Simulation summary

Sr2CaP4 [Cc], neutral Ca vacancy defect, cell size N_atoms = 28 by PBEsol → calculated widest DOS gap near the Fermi level E_F 0.737 eV, calculated E_LUMO − E_HOMO 0.000 eV
Y3PdIn5 [P31m] by r2SCAN → average DOS within approximately ±0.4 eV of the Fermi level 0.316 states/eV per atom
bismuth (Bi) [P63/mmc], (11-20) face, 10.7 Å slab by r2SCAN (remark: doubtful) → average DOS within approximately ±0.2 eV of the Fermi level 0.052 states/eV per atom
Si [Ia-3], As substituting for Si, 1 in 64 by PBEsol → ΔE_sub 0.3 eV
BaCd [Pmma] by PET-OMat-S (machine-learned potential) → bulk modulus B_0 20 GPa
Sc2Zr3Zn2 [R3m], (11-20) face, 7.2 Å slab by HSE03 (remark: doubtful: it includes the strain energy of another functional's geometry) → surface energy σ 1.6 J/m2
Sr4Ta2PN5 [P1], mid pair by HSE12s (remark: doubtful: it includes the strain energy of another functional's geometry) → pair association energy (negative favors association) -0.665 eV
ZnAlAsSe [R3m], (11-20) surface, 4.0 Å film by HSE12s (remark: doubtful: it includes the strain energy of another functional's geometry) → surface energy σ 0.5 J/m2